Relaxed structures from a DFT study of these cases:
- an O vacancy with 2 La in place of Hf and Zr beside it near the interface of orthorhombic Hf0.5Zr0.5O2(100) on amorphous Al2O3
- an O vacancy near the interface of orthorhombic Hf0.5Zr0.5O2(100) on amorphous Al2O3

They can include metastable forms and reference structures, such as a clean host or a free molecule. Learned potentials proposed many of the starting structures, and made any amorphous part.

A periodic cell (Al54Hf24La2O180Zr24, charge -1, net moment 1 μB), relaxed in r2SCAN:
284
Lattice="11.3069 0 0 0.0483 11.343 0 0 0 24.4208" pbc="T T T"
O 6.197 1.592 0.074
O 7.108 3.971 0.059
O 8.617 6.122 0.141
O 3.613 8.177 0.094
O 7.511 8.7 0.103
O 4.499 10.748 0.08
O 1.389 3.413 0.164
O 4.685 4.484 0.195
O 10.08 10.075 0.363
O 8.945 2.173 0.453
O 11.124 6.455 0.493
O 1.838 10.996 0.473
Zr 4.144 6.39 1.047
Zr 6.421 11.106 0.953
Zr 1.916 1.656 1.139
Zr 8.863 4.263 1.151
Zr 11.1 8.323 1.232
Hf 5.541 3.046 1.44
Hf 1.075 5.077 1.413
Hf 9.871 0.619 1.532
Hf 7.542 7.217 1.493
Hf 3.261 9.731 1.454
O 3.795 1.823 1.76
O 8.178 10.945 1.929
O 10.659 4.031 2.034
O 1.559 8.601 2.041
O 5.932 6.151 2.203
O 9.444 7.917 2.397
O 5.098 10.211 2.443
O 0.416 1.134 2.473
O 7.315 3.41 2.541
O 2.801 5.641 2.516
O 6.068 1.216 2.661
O 3.878 7.996 2.695
O 1.636 3.398 2.754
O 8.37 5.675 2.77
O 10.582 10.27 2.818
O 0.379 6.415 3.063
O 7.102 8.546 3.066
O 2.645 10.954 3.077
O 9.395 1.77 3.17
O 4.875 3.931 3.189
Zr 4.358 0.648 3.708
Zr 8.81 9.667 3.698
Zr 11.153 2.9 3.767
Zr 2.132 7.437 3.773
Zr 6.591 5.127 3.856
Hf 7.56 1.85 4.049
Hf 3.076 4.092 4.099
Hf 9.889 6.374 4.054
Hf 5.34 8.666 4.068
Hf 0.806 10.909 4.073
O 3.164 2.028 4.574
O 9.998 4.346 4.606
O 0.956 8.868 4.605
O 7.713 11.127 4.554
O 5.439 6.615 4.661
O 0.146 1.291 5.096
O 2.419 5.838 5.114
O 9.224 8.1 5.064
O 4.684 10.396 5.052
O 6.933 3.532 5.155
O 5.805 1.306 5.318
O 3.558 8.142 5.332
O 1.31 3.57 5.363
O 8.1 5.832 5.35
O 10.379 10.381 5.374
O 6.645 8.847 5.741
O 8.854 2.034 5.764
O 4.349 4.295 5.808
O 11.137 6.571 5.771
O 2.079 11.09 5.801
Zr 1.959 1.807 6.389
Zr 8.756 4.088 6.392
Zr 4.24 6.38 6.384
Zr 11.024 8.638 6.366
Zr 6.511 10.91 6.37
Hf 9.984 0.635 6.681
Hf 5.491 2.861 6.722
Hf 0.982 5.161 6.708
Hf 7.793 7.429 6.682
Hf 3.247 9.709 6.711
O 3.793 1.695 7.213
O 10.596 4.009 7.23
O 6.097 6.302 7.228
O 8.358 10.805 7.186
O 1.535 8.554 7.26
O 5.024 10.211 7.646
O 0.465 1.12 7.703
O 7.27 3.415 7.708
O 2.76 5.661 7.709
O 9.574 7.926 7.735
O 3.903 7.939 7.912
O 6.178 1.152 7.983
O 1.627 3.424 7.98
O 8.475 5.681 7.971
O 10.663 10.2 7.966
O 9.408 1.824 8.398
O 7.219 8.547 8.364
O 4.922 3.965 8.451
O 0.387 6.247 8.454
O 2.658 10.767 8.526
Zr 11.132 2.909 9.008
Zr 6.665 5.13 8.991
Zr 2.141 7.39 9.001
Zr 8.911 9.687 9.005
Zr 4.38 0.58 9.058
Hf 3.111 4.056 9.318
Hf 5.418 8.499 9.279
Hf 0.77 10.855 9.285
Hf 7.625 1.86 9.354
Hf 9.902 6.391 9.371
O 3.128 2.049 9.766
O 5.384 6.431 9.808
O 7.842 11.188 9.754
O 0.92 8.778 9.915
O 10.05 4.356 9.972
O 0.111 1.282 10.248
O 4.929 10.262 10.179
O 7.112 3.602 10.295
O 2.415 5.735 10.262
O 9.298 8.121 10.429
O 3.585 7.971 10.52
O 8.103 5.862 10.56
O 10.296 10.435 10.629
O 5.726 1.474 10.671
O 1.301 3.529 10.654
O 6.692 8.612 10.928
O 8.865 1.958 11.19
O 4.346 4.19 11.24
O 11.117 6.614 11.219
O 1.624 10.93 11.192
Zr 1.932 1.578 11.39
Zr 4.145 6.268 11.613
Zr 8.644 4.086 11.655
Zr 11.089 8.783 11.685
La 6.748 10.811 11.712
Hf 0.861 5.077 11.876
La 3.39 9.775 11.928
Hf 7.873 7.345 11.956
Hf 10.174 0.637 12.184
Hf 5.248 2.661 12.259
O 5.959 6.613 12.432
O 10.49 4.138 12.63
O 3.335 1.997 12.781
O 2.407 5.958 12.761
O 0.477 1.7 12.93
O 1.433 8.466 12.944
O 8.714 10.795 12.921
O 7.081 3.233 12.983
O 8.321 5.653 13.159
O 9.579 8.089 13.184
O 11.229 10.367 13.167
O 5.722 0.737 13.387
O 3.951 7.716 13.458
O 7.159 8.525 13.646
O 9.502 2.005 13.933
Al 11.016 3.013 13.936
O 1.365 3.956 13.919
Al 5.652 7.558 13.998
Al 2.185 7.18 14.082
Al 8.653 9.522 14.139
O 3.013 10.403 14.132
Al 2.821 2.905 14.191
O 4.388 3.742 14.198
Al 1.282 9.883 14.252
Al 7.958 2.653 14.377
O 0.322 6.419 14.583
Al 7.726 5.604 14.799
Al 10.156 7.35 14.754
O 5.978 5.991 14.916
Al 6.269 0.307 14.979
Al 4.47 5.092 15.259
O 7.666 10.495 15.336
Al 0.974 4.98 15.438
O 2.795 5.808 15.406
O 1.765 8.414 15.394
O 10.028 9.042 15.437
Al 4.045 9.826 15.408
O 7.002 1.767 15.516
O 8.128 4.042 15.479
O 5.26 8.49 15.542
O 2.218 2.18 15.583
O 10.828 3.873 15.623
O 8.86 6.618 15.738
O 0.818 10.947 15.7
O 4.982 11.255 15.991
Al 1.603 0.953 16.554
Al 10.995 9.973 16.61
Al 9.42 3.909 16.715
O 3.17 9.908 16.907
O 4.443 4.824 17.011
Al 8.169 10.278 17.008
Al 6.117 8.131 17.088
Al 2.151 8.567 17.111
Al 7.338 1.972 17.211
O 1.184 5.222 17.264
O 9.08 2.276 17.358
O 7.858 8.594 17.375
O 9.775 10.877 17.449
Al 2.937 5.628 17.515
O 6.628 6.436 17.493
Al 8.548 6.853 17.695
Al 4.293 11.069 17.664
O 7.256 0.285 17.78
O 0.406 1.351 17.809
O 3.136 7.34 17.838
O 2.791 0.789 17.886
O 6.441 3.185 17.94
O 0.643 9.146 17.859
Al 5.939 4.823 17.953
O 8.991 5.049 17.996
O 5.394 9.43 18.006
Al 10.055 1.118 18.338
O 10.314 7.121 18.293
Al 0.226 5.85 18.617
O 5.051 0.325 19.11
Al 1.61 1.12 19.204
O 3.111 5.34 19.345
Al 11.308 8.317 19.341
Al 6.882 0.126 19.494
O 1.219 7.013 19.494
O 5.842 4.919 19.71
O 7.986 6.793 19.732
Al 5.025 9.206 19.682
O 10.215 2.155 19.827
O 1.674 2.868 19.769
O 10.857 4.758 19.808
Al 3.072 7.225 19.8
O 8.842 0.216 19.92
O 5.005 7.469 19.907
O 3.236 9.204 19.88
Al 9.048 5.144 19.971
O 0.515 11.186 19.989
O 9.795 8.909 20.148
O 8.115 3.717 20.323
Al 3.06 3.881 20.277
O 6.845 1.624 20.412
O 4.449 2.832 20.379
Al 6.317 6.439 20.357
O 6.447 10.037 20.395
O 2.722 0.553 20.534
Al 4.392 1.092 20.526
Al 0.093 3.236 20.45
Al 6.279 3.364 20.507
Al 8.618 2.01 20.648
Al 10.25 10.586 20.669
Al 2.04 10.239 20.757
O 0.799 8.942 20.978
Al 8.9 7.692 21.168
O 9.317 5.989 21.582
O 3.032 7.173 21.803
O 4.972 0.298 22.006
O 2.524 4.306 21.955
O 7.737 8.698 22.048
O 0.23 2.774 22.144
O 6.426 6.247 22.089
Al 6.302 10.324 22.14
O 6.253 3.509 22.304
O 8.761 2.061 22.401
O 0.466 6.348 22.429
Al 0.272 8.104 22.421
O 2.765 10.095 22.421
O 10.28 10.586 22.41
O 5.287 8.894 22.532
Al 2.124 5.907 22.653
Al 3.585 8.557 22.799
Al 1.802 2.995 22.931
O 9.868 7.994 22.894
Al 3.604 0.129 23.149
Al 6.584 7.784 23.112
Al 10.056 5.999 23.305
O 2.742 1.619 23.38
Al 7.333 2.484 23.429
Al 10.194 2.473 23.424
Al 6.053 4.975 23.408
Al 8.839 9.588 23.412
O 7.446 10.888 23.375
O 10.03 4.225 23.768
O 0.819 8.94 23.826
Al 0.251 10.681 23.815
O 11.143 1.101 24.23
O 5.913 6.694 24.328
O 2.41 5.845 24.374

A periodic cell (Al54Hf24La2O180Zr24), relaxed in HSE06:
284
Lattice="11.3069 0 0 0.0483 11.343 0 0 0 24.4208" pbc="T T T"
O 6.209 1.597 0.093
O 7.111 3.973 0.074
O 3.612 8.168 0.104
O 7.527 8.68 0.1
O 4.495 10.755 0.088
O 1.388 3.395 0.186
O 4.697 4.497 0.213
O 8.626 6.108 0.162
O 10.075 10.069 0.38
O 8.95 2.186 0.463
O 11.133 6.466 0.506
O 1.831 10.999 0.477
Zr 6.411 11.119 0.956
Zr 1.918 1.64 1.144
Zr 4.148 6.386 1.05
Zr 8.866 4.259 1.155
Zr 11.101 8.319 1.236
Hf 1.075 5.074 1.42
Hf 9.866 0.621 1.538
Hf 5.54 3.05 1.45
Hf 7.55 7.216 1.496
Hf 3.254 9.731 1.452
O 3.786 1.837 1.782
O 8.162 10.963 1.938
O 10.651 4.056 2.062
O 1.541 8.628 2.066
O 5.927 6.186 2.223
O 9.449 7.924 2.408
O 5.089 10.223 2.446
O 0.414 1.146 2.477
O 2.797 5.655 2.519
O 7.309 3.42 2.552
O 6.055 1.225 2.68
O 3.862 8.007 2.703
O 1.625 3.412 2.777
O 8.364 5.677 2.781
O 10.558 10.291 2.84
O 0.384 6.437 3.072
O 7.106 8.563 3.066
O 2.647 10.982 3.067
O 9.4 1.792 3.174
O 4.881 3.961 3.192
Zr 4.348 0.65 3.706
Zr 8.798 9.666 3.692
Zr 11.148 2.907 3.766
Zr 6.588 5.137 3.849
Zr 2.125 7.442 3.771
Hf 7.563 1.854 4.049
Hf 3.076 4.101 4.101
Hf 9.889 6.382 4.058
Hf 5.337 8.666 4.059
Hf 0.805 10.915 4.071
O 3.194 2.046 4.598
O 10.019 4.359 4.633
O 0.98 8.882 4.637
O 7.738 11.136 4.576
O 5.462 6.631 4.68
O 0.156 1.303 5.1
O 2.422 5.846 5.115
O 9.232 8.115 5.067
O 4.695 10.402 5.054
O 6.943 3.545 5.154
O 5.822 1.305 5.338
O 3.565 8.136 5.333
O 1.322 3.571 5.384
O 8.106 5.84 5.354
O 10.4 10.386 5.395
O 6.653 8.874 5.738
O 8.868 2.058 5.767
O 4.365 4.325 5.808
O 11.149 6.596 5.778
O 2.1 11.122 5.769
Zr 1.964 1.806 6.379
Zr 8.751 4.099 6.378
Zr 4.246 6.39 6.376
Zr 11.032 8.649 6.369
Zr 6.52 10.906 6.357
Hf 9.988 0.642 6.674
Hf 5.498 2.882 6.707
Hf 0.984 5.175 6.705
Hf 7.783 7.444 6.682
Hf 3.249 9.721 6.695
O 3.791 1.751 7.239
O 6.092 6.328 7.237
O 8.356 10.838 7.21
O 10.585 4.05 7.253
O 1.528 8.591 7.31
O 0.458 1.15 7.71
O 7.272 3.419 7.704
O 2.756 5.685 7.704
O 9.567 7.951 7.734
O 5.032 10.229 7.659
O 3.898 7.957 7.918
O 6.15 1.158 8.003
O 1.619 3.43 7.998
O 8.462 5.696 7.962
O 10.687 10.212 7.98
O 9.406 1.84 8.403
O 4.933 4.001 8.44
O 7.22 8.581 8.372
O 2.671 10.854 8.399
O 0.394 6.309 8.461
Zr 4.383 0.598 9.009
Zr 11.096 2.934 8.98
Zr 6.665 5.142 8.978
Zr 2.154 7.399 8.995
Zr 8.921 9.716 8.986
Hf 3.127 4.061 9.297
Hf 9.882 6.402 9.345
Hf 5.408 8.53 9.295
Hf 0.818 10.927 9.279
Hf 7.621 1.866 9.362
O 3.208 2.065 9.85
O 5.424 6.445 9.812
O 7.863 11.193 9.801
O 10.046 4.375 9.97
O 1.122 8.903 10.089
O 2.438 5.738 10.247
O 4.808 10.307 10.23
O 0.094 1.317 10.278
O 7.115 3.615 10.288
O 9.294 8.152 10.418
O 3.631 7.918 10.501
O 1.269 3.591 10.623
O 8.112 5.875 10.554
O 10.377 10.446 10.599
O 5.712 1.454 10.681
O 6.659 8.643 10.938
O 2.074 11.259 10.918
O 8.856 1.986 11.183
O 4.348 4.192 11.246
O 11.125 6.657 11.171
Zr 1.84 1.781 11.422
Zr 8.633 4.107 11.649
Zr 4.159 6.236 11.61
Zr 11.03 8.771 11.68
La 6.703 10.812 11.719
Hf 0.839 5.133 11.869
La 3.166 9.61 11.895
Hf 7.841 7.35 11.951
Hf 10.136 0.659 12.16
Hf 5.252 2.659 12.269
O 5.956 6.606 12.432
O 10.486 4.171 12.623
O 2.406 5.939 12.749
O 3.326 1.968 12.764
O 0.433 1.732 12.916
O 8.762 10.73 12.886
O 7.081 3.258 12.975
O 1.346 8.379 12.998
O 0.105 10.418 12.998
O 8.311 5.662 13.146
O 9.572 8.077 13.176
O 5.772 0.783 13.395
O 3.938 7.67 13.445
O 7.143 8.511 13.647
O 9.479 2.015 13.903
Al 10.987 3.041 13.937
O 1.367 3.925 13.92
Al 5.636 7.534 14.003
Al 2.172 7.127 14.113
Al 8.627 9.496 14.142
O 3.023 10.318 14.095
Al 2.823 2.868 14.203
O 4.382 3.712 14.202
Al 1.28 9.84 14.272
Al 7.941 2.661 14.373
O 0.318 6.38 14.587
Al 10.167 7.338 14.746
Al 7.728 5.606 14.794
O 5.97 5.966 14.91
Al 6.268 0.319 14.993
Al 4.465 5.065 15.268
O 7.665 10.496 15.324
O 2.788 5.772 15.398
O 1.769 8.379 15.415
O 10.06 9.049 15.387
Al 4.041 9.797 15.405
O 7.012 1.77 15.53
O 8.14 4.045 15.468
Al 0.979 4.951 15.451
O 5.252 8.465 15.541
O 2.216 2.125 15.574
O 10.826 3.857 15.624
O 8.861 6.625 15.724
O 0.811 10.92 15.685
O 4.973 11.234 15.976
Al 1.598 0.919 16.565
Al 10.991 9.958 16.614
Al 9.416 3.901 16.72
O 3.164 9.897 16.899
O 4.439 4.822 17.019
Al 8.156 10.278 17.005
Al 6.116 8.121 17.089
Al 2.152 8.552 17.129
Al 7.347 1.975 17.224
O 1.185 5.208 17.271
O 9.087 2.269 17.368
O 7.856 8.589 17.356
O 9.764 10.862 17.436
Al 2.934 5.612 17.545
O 6.632 6.432 17.493
Al 8.548 6.846 17.702
Al 4.29 11.054 17.662
O 7.252 0.283 17.78
O 0.401 1.307 17.819
O 3.139 7.324 17.847
O 2.785 0.768 17.893
O 6.449 3.196 17.925
O 0.637 9.135 17.86
Al 5.938 4.825 17.962
O 9.001 5.048 17.991
O 5.392 9.421 18.006
O 10.312 7.117 18.3
Al 10.046 1.096 18.356
Al 0.221 5.843 18.62
O 5.049 0.323 19.104
Al 1.606 1.1 19.215
Al 11.309 8.309 19.35
O 3.107 5.326 19.362
Al 6.874 0.124 19.495
O 1.22 7.006 19.489
O 5.846 4.912 19.719
O 7.989 6.782 19.738
Al 5.025 9.195 19.685
O 10.219 2.147 19.836
O 1.674 2.85 19.78
O 10.858 4.747 19.81
Al 3.073 7.216 19.812
O 8.853 0.212 19.911
O 5.01 7.46 19.913
O 3.237 9.188 19.885
Al 9.052 5.141 19.979
O 0.517 11.168 20.007
O 9.801 8.897 20.16
O 8.118 3.714 20.329
Al 3.058 3.866 20.295
O 6.852 1.622 20.41
O 4.451 2.823 20.397
Al 6.321 6.43 20.369
O 6.437 10.04 20.401
O 2.724 0.535 20.539
Al 4.39 1.081 20.526
Al 0.096 3.228 20.459
Al 6.283 3.362 20.525
Al 8.622 2.01 20.655
Al 10.251 10.573 20.68
Al 2.042 10.222 20.766
O 0.8 8.928 20.988
Al 8.902 7.685 21.179
O 9.323 5.986 21.588
O 3.033 7.162 21.812
O 4.967 0.292 22.009
O 2.513 4.296 21.968
O 7.738 8.698 22.048
O 6.433 6.245 22.1
Al 6.294 10.317 22.149
O 0.225 2.774 22.156
O 6.262 3.511 22.32
O 8.758 2.061 22.411
O 0.468 6.35 22.447
Al 0.266 8.103 22.433
O 2.767 10.081 22.429
O 10.269 10.569 22.421
O 5.289 8.884 22.543
Al 2.123 5.901 22.664
Al 3.59 8.546 22.806
Al 1.794 2.988 22.948
O 9.863 7.984 22.904
Al 3.598 0.123 23.149
Al 6.59 7.781 23.117
Al 10.059 5.999 23.313
O 2.733 1.611 23.398
Al 7.338 2.493 23.441
Al 10.192 2.476 23.433
Al 6.063 4.979 23.422
Al 8.833 9.577 23.419
O 7.426 10.872 23.399
O 10.036 4.226 23.79
O 0.806 8.94 23.842
Al 0.234 10.676 23.825
O 11.129 1.093 24.238
O 5.919 6.693 24.339
O 2.419 5.831 24.383

A periodic cell (Al54Hf24La2O180Zr24), relaxed in HSE06:
284
Lattice="11.3069 0 0 0.0483 11.343 0 0 0 24.4208" pbc="T T T"
O 6.201 1.6 0.093
O 7.107 3.975 0.074
O 3.609 8.174 0.104
O 7.525 8.681 0.099
O 4.49 10.764 0.083
O 1.383 3.398 0.186
O 4.695 4.5 0.214
O 8.625 6.105 0.166
O 10.07 10.072 0.381
O 8.945 2.184 0.464
O 11.13 6.467 0.515
O 1.818 11 0.489
Zr 4.144 6.391 1.049
Zr 6.406 11.122 0.956
Zr 1.913 1.642 1.142
Zr 8.863 4.256 1.155
Zr 11.097 8.324 1.236
Hf 5.535 3.053 1.45
Hf 1.073 5.075 1.421
Hf 3.247 9.735 1.448
Hf 9.862 0.621 1.537
Hf 7.546 7.215 1.492
O 3.781 1.837 1.784
O 8.157 10.964 1.942
O 10.649 4.056 2.064
O 1.536 8.628 2.069
O 5.924 6.184 2.22
O 9.446 7.924 2.411
O 5.083 10.225 2.444
O 0.409 1.147 2.479
O 2.795 5.655 2.522
O 7.304 3.42 2.551
O 6.05 1.226 2.681
O 3.858 8.009 2.702
O 1.622 3.411 2.778
O 8.361 5.677 2.782
O 10.554 10.289 2.841
O 0.382 6.434 3.079
O 7.101 8.563 3.065
O 2.644 10.979 3.074
O 9.396 1.794 3.174
O 4.876 3.96 3.194
Zr 4.343 0.651 3.705
Zr 8.791 9.666 3.689
Zr 11.145 2.906 3.764
Zr 6.585 5.138 3.848
Zr 2.122 7.442 3.771
Hf 7.559 1.855 4.047
Hf 3.072 4.102 4.101
Hf 9.884 6.386 4.056
Hf 5.331 8.666 4.057
Hf 0.8 10.913 4.071
O 3.189 2.045 4.601
O 10.018 4.361 4.631
O 0.977 8.882 4.641
O 7.734 11.136 4.579
O 5.454 6.63 4.676
O 0.154 1.303 5.102
O 2.418 5.847 5.118
O 9.229 8.119 5.072
O 4.69 10.403 5.058
O 6.939 3.545 5.152
O 5.817 1.303 5.338
O 3.561 8.136 5.334
O 1.319 3.572 5.387
O 8.103 5.842 5.351
O 10.398 10.388 5.398
O 6.65 8.875 5.735
O 8.867 2.058 5.766
O 4.36 4.325 5.807
O 11.141 6.598 5.784
O 2.095 11.12 5.776
Zr 1.954 1.805 6.378
Zr 8.757 4.099 6.368
Zr 4.243 6.387 6.376
Zr 11.027 8.652 6.372
Zr 6.521 10.905 6.354
Hf 9.989 0.644 6.676
Hf 5.494 2.881 6.702
Hf 0.976 5.178 6.704
Hf 7.784 7.448 6.68
Hf 3.244 9.72 6.693
O 3.781 1.761 7.245
O 10.583 4.047 7.249
O 6.096 6.321 7.226
O 8.357 10.84 7.212
O 1.528 8.586 7.312
O 0.455 1.15 7.716
O 7.272 3.42 7.697
O 2.75 5.68 7.708
O 9.566 7.955 7.745
O 5.03 10.224 7.666
O 3.895 7.952 7.918
O 6.145 1.159 7.999
O 1.599 3.427 8.004
O 8.472 5.701 7.958
O 10.688 10.214 7.984
O 9.404 1.841 8.402
O 4.929 4.002 8.435
O 7.214 8.59 8.359
O 2.67 10.85 8.409
O 0.391 6.309 8.467
Zr 4.381 0.599 9.007
Zr 11.078 2.943 8.994
Zr 6.692 5.131 8.953
Zr 2.145 7.41 8.999
Zr 8.92 9.716 8.988
Hf 3.11 4.032 9.27
Hf 5.395 8.56 9.281
Hf 0.819 10.934 9.29
Hf 7.62 1.87 9.36
Hf 9.887 6.405 9.361
O 3.181 2.047 9.846
O 5.449 6.446 9.793
O 7.863 11.198 9.799
O 10.005 4.378 9.945
O 1.11 8.905 10.077
O 4.802 10.317 10.236
O 0.096 1.331 10.286
O 7.12 3.623 10.279
O 2.441 5.719 10.251
O 9.297 8.15 10.439
O 3.634 7.921 10.499
O 8.091 5.893 10.563
O 10.372 10.456 10.597
O 5.711 1.454 10.675
O 1.265 3.619 10.672
O 6.672 8.648 10.901
O 2.048 11.247 10.959
O 8.857 2.007 11.166
O 4.363 4.154 11.203
O 11.169 6.661 11.184
Zr 1.833 1.788 11.44
Zr 4.216 6.158 11.475
Zr 8.64 4.12 11.647
Zr 11.033 8.788 11.683
La 6.707 10.804 11.714
Hf 0.945 5.201 11.936
La 3.182 9.622 11.946
Hf 7.822 7.383 11.963
Hf 10.128 0.683 12.162
Hf 5.265 2.622 12.284
O 5.785 6.789 12.504
O 10.51 4.242 12.594
O 3.327 1.984 12.776
O 2.571 6.124 12.771
O 0.431 1.758 12.933
O 8.747 10.772 12.881
O 7.072 3.272 12.964
O 1.347 8.439 13.002
O 11.345 10.444 13.014
O 8.221 5.688 13.131
O 9.576 8.089 13.176
O 5.788 0.796 13.381
O 7.159 8.58 13.612
O 9.468 2.079 13.86
Al 10.983 3.096 13.899
O 1.409 3.994 13.856
O 3.898 8.117 13.951
Al 5.655 7.628 14.118
Al 8.649 9.534 14.142
O 2.923 10.476 14.097
Al 2.834 2.899 14.206
O 4.388 3.74 14.202
Al 2.164 7.235 14.181
Al 1.234 9.934 14.282
Al 7.926 2.683 14.368
O 0.338 6.379 14.522
Al 10.203 7.373 14.749
Al 7.726 5.635 14.811
O 5.97 5.992 14.915
Al 6.278 0.304 14.99
Al 4.046 9.644 15.242
Al 4.467 5.096 15.268
O 7.717 10.531 15.331
Al 1.004 4.972 15.439
O 2.787 5.818 15.41
O 10.05 9.076 15.397
O 7 1.78 15.515
O 8.149 4.067 15.458
O 1.55 8.434 15.457
O 2.179 2.256 15.611
O 10.844 3.886 15.582
O 5.505 8.534 15.648
O 8.893 6.641 15.714
O 0.767 10.996 15.696
O 4.963 11.168 15.893
Al 1.593 0.973 16.541
Al 11.02 9.958 16.627
Al 9.441 3.914 16.697
O 3.235 9.778 16.792
O 4.449 4.85 17.019
Al 8.204 10.289 17.009
Al 2.129 8.555 17.132
Al 7.361 1.982 17.207
Al 6.205 8.143 17.184
O 9.106 2.279 17.329
O 1.182 5.213 17.267
O 7.933 8.609 17.433
O 6.69 6.43 17.512
O 9.803 10.878 17.458
Al 2.933 5.611 17.558
Al 4.31 10.97 17.581
Al 8.595 6.849 17.716
O 7.28 0.293 17.766
O 2.765 0.659 17.839
O 0.422 1.371 17.82
O 6.476 3.216 17.902
O 3.1 7.319 17.863
O 0.659 9.176 17.91
Al 5.954 4.836 17.958
O 9.06 5.052 17.986
O 5.416 9.425 18.062
Al 10.07 1.124 18.331
O 10.342 7.131 18.297
Al 0.221 5.836 18.63
O 5.045 0.342 19.033
Al 1.626 1.077 19.189
O 3.105 5.317 19.368
Al 11.322 8.312 19.369
Al 6.855 0.122 19.47
O 1.213 6.992 19.522
O 5.848 4.91 19.715
Al 5.016 9.189 19.722
O 10.201 2.141 19.827
O 1.685 2.829 19.781
O 10.869 4.737 19.826
O 8.008 6.767 19.751
Al 3.064 7.211 19.818
O 8.828 0.203 19.937
O 5.016 7.449 19.916
O 3.233 9.174 19.901
Al 9.064 5.126 19.997
O 0.516 11.179 20.012
O 9.81 8.89 20.176
O 8.114 3.706 20.328
Al 3.055 3.857 20.299
O 6.83 1.622 20.396
O 4.452 2.822 20.389
Al 0.099 3.202 20.448
Al 6.332 6.423 20.37
O 6.417 10.062 20.414
O 2.745 0.521 20.509
Al 4.41 1.075 20.482
Al 6.277 3.361 20.524
Al 8.606 1.991 20.651
Al 10.241 10.58 20.677
Al 2.041 10.226 20.765
O 0.808 8.932 21.001
Al 8.908 7.679 21.189
O 9.329 5.978 21.603
O 3.037 7.16 21.821
O 4.964 0.31 21.998
O 2.507 4.293 21.971
O 7.739 8.697 22.046
O 6.435 6.247 22.103
O 0.218 2.763 22.151
Al 6.286 10.337 22.154
O 6.255 3.515 22.319
O 8.746 2.059 22.41
Al 0.265 8.105 22.439
O 2.764 10.093 22.432
O 10.266 10.569 22.423
O 0.468 6.353 22.459
O 5.285 8.894 22.538
Al 2.123 5.9 22.666
Al 3.584 8.554 22.805
Al 1.783 2.987 22.946
O 9.862 7.984 22.915
Al 3.603 0.136 23.136
Al 6.586 7.787 23.113
Al 10.062 5.996 23.321
O 2.721 1.61 23.401
Al 7.328 2.495 23.437
Al 10.183 2.473 23.428
Al 6.06 4.983 23.422
Al 8.831 9.578 23.416
O 7.421 10.875 23.406
O 10.037 4.222 23.794
O 0.804 8.943 23.848
Al 0.23 10.679 23.824
O 11.124 1.095 24.239
O 5.914 6.699 24.338
O 2.417 5.833 24.387
